Q: What does B3LYP-D4/C-PCM give for the first transition state in the aqueous cleavage of the Si-Si bond of Si(OH)3-SiH3 (a cluster model of silicon) by water (3 further explicit waters, in pure water, associative path; at this point: Si-O forms)?
A: The Si(central)–Si(leaving) bond length is 2.342 Å, the imaginary frequency magnitude is 104 cm⁻¹, the forming Si–O bond distance is 2.246 Å and the angle of the bond being formed to the leaving-group bond is 83 °.

Task: estimate the DD-r2SCAN result for a nearest-neighbor H_i–H_i pair in cubic AsB (F-43m, No. 216) (lowest-energy configuration for each charge state) (remark: not checked against measurements).
Answer: relaxation volume in charge state 0 11.6 Å3, rate of change of formation energy with (001) in-plane biaxial tensile strain at charge 0 -162 meV/%, strain sensitivity of the defect formation energy under [110] uniaxial tensile stress, signed minimum over orientations (q = 0) -115 meV/% and dE_f/dε for uniaxial stress ∥ [110] (ε > 0 in tension, q = 0, max. over orientations) -44 meV/%

Q: What does RPBE//rev-vdW-DF2 give for the reaction CH2NC(CH3)NC* + O* → CHNC(CH3)NC* + OH* on the Ru(0001) surface (remark: not checked against measurements)?
A: The ΔE of reaction with adsorbates at infinite separation is 0.42 eV.

Task: estimate the B2GP-PLYP-D3(BJ)//ωB97X-D3(BJ) result for gaseous TeO (name: tellurium monoxide).
Answer: adiabatic EA 1.52 eV

Task: estimate the r2SCAN molecular dynamics result for the recoil ejection of Cl from the surface of hydroxylated monoclinic HfO2(-111), with 2.3 terminal OH and 2.3 bridging OH per nm², then modified (OH replaced by Cl: 0.8 per nm²) (individual trajectory of chlorine recoiling perpendicularly outward from the very top of the slab, initial kinetic energy 6.254 eV, 3 Cl–Hf bonds to the surface, 0 K, 1.31 nm² cell) (remark: the fragment may still share charge with the slab where its flight was stopped).
Answer: potential energy gained by the system at time 8.8 fs 0.50 eV, potential energy gained by the system at time 19.3 fs 1.31 eV, potential energy gained by the system at time 28.3 fs 1.85 eV, potential energy gained by the system at time 38.8 fs 2.30 eV and potential energy gained by the system at time 50.8 fs 2.68 eV

Task: estimate the r2SCAN ΔSCF on r2SCAN+rVV10 geometries result for a surface N atom (bonded to 2 H and Si, and to Zr of the adsorbate; donating an H bond to N; level with the adsorbate-free surface's top heavy atom; one of 3 alike) beside the adsorbed product of the step N-H* + ZrCl4 → N-ZrCl3* + HCl on (0001)-oriented β-Si3N4 with surface concentrations of 6.0 × 10¹⁴ NH2/cm² and 6.0 × 10¹⁴ NH/cm² (coverage 0.67 × 10¹⁴ cm⁻²) (remark: its lab check passed, but had no case like this; the product may have lower forms).
Answer: N 1s core ionization energy (relative to the vacuum level of the surface with no adsorbate, calibrated using one experimental peak) 402.17 eV, N 1s chemical shift referenced to the substrate's own N 1s line 1.75 eV, N 1s core-level shift excluding final-state screening, relative to the same line of the substrate 1.12 eV and N 1s core-level shift from the substrate line (final-state part only) 0.63 eV

Task: estimate the ωB97M-V//ωB97X-D3(BJ) result for the gas-phase protolysis Mo(CH2CHCH2)Cp(CO)2 + CH3OH → Mo(CH2CHCH2)(CH3O)(CO)2 + CpH.
Answer: κ_Eckart (highest TS, 100 °C) 1, κ_Eckart (highest TS, 200 °C) 1, κ_Eckart (highest TS, 300 °C) 1 and κ_Eckart (highest TS, 400 °C) 1

Task: estimate the LDA result for (Al, Ta) co-doped monoclinic Hf0.5Zr0.5O2 (P21/c) with 6.25% Al and 6.25% Ta on the cation sites (in-plane lattice fixed to the polar phase's (001) plane at -2% biaxial strain, most stable orientation of this phase, one Hf14Zr14Al2Ta2O64 special quasirandom structure) (remark: not checked against measurements).
Answer: mean static relative permittivity at constant strain 18.2, out-of-plane static permittivity at fixed strain, long axis along the film normal and twofold axis in plane 15.4, tr(ε∞)/3 5.17, lowest principal static κ at fixed strain 15.2, ε2^S (static, ε1^S ≤ ε2^S ≤ ε3^S, principal values) 19.4 and largest principal static relative permittivity ε^S 20.0

Task: estimate the r²SCAN result for an In atom (bonded to 5 O at 2.06 to 2.23 Å) in amorphous multicomponent oxide with In, Ga and Zn cations in a mole ratio of 2:1:1 (melt-quench model no. 7, without defects) (remark: such values missed their lab check, which had only other elements; a learned potential made the glass).
Answer: nuclear quadrupole interaction constant C_Q(¹¹⁵In) 155 MHz and electric field gradient asymmetry parameter 0.53

Task: estimate the harmonic transition-state theory on RPBE//rev-vdW-DF2 result for CHCHCH2O(ads) → CCHCH2O(ads) + H(ads) on the Co(0001) surface.
Answer: log10 of the forward rate constant in s⁻¹ at 200 °C 10.4, log10 of the forward rate constant in s⁻¹ at 300 °C 11.0, log10 of the forward rate constant in s⁻¹ at 400 °C 11.3 and log10 of the reverse rate coefficient in s⁻¹ per surface site at 300 °C, for unit coverages of the reacting species 8.4

Q: What does r2SCAN+rVV10 give for the etch step (*Ge)(*GeF)(*Si)SiF + HF(g) → (*GeF)(*Si)SiF2 + *GeH (HF breaking the Si-Ge back bond) on Si0.5Ge0.5(100)-(2×1), with one F on each dimer atom (at the Si that starts bonded to F at 1.59, Si at 2.35, Ge at 2.39 and Ge at 2.47 Å, whose 2.39 Å bond breaks, 1.22 nm² cell) (remark: its k-points omit Γ, so the gap may be too wide; one random arrangement of the alloy)?
A: The pre-reaction highest occupied energy level of the slab with respect to vacuum is -7.05 eV and the slab LUMO energy vs. vacuum before the reaction step is -5.64 eV.

Q: What does r2SCAN+rVV10 give for an antiparallel HfS2 bilayer undergoing an interlayer translation from the AbC AcB to the AbC BaC registry (biaxial strain ε = +4%, site order: bottom to top, uppercase = anion) (remark: not checked against measurements)?
A: The shear domain-wall energy per unit length in the FK model is 0.667 eV/nm, the EDW (tensile wall, FK model) is 0.998 eV/nm and the Frenkel–Kontorova width of a tensile-type domain wall is 7.02 nm.